Computed values

When ScPt2Al2 (P21/m) is calculated with r2SCAN meta-GGA, the states at the Fermi level is 0.28 per eV per atom.
We ran r2SCAN meta-GGA on LaMnSi2 (Pnma) and found that its states at the Fermi level is 0.43 per eV per atom.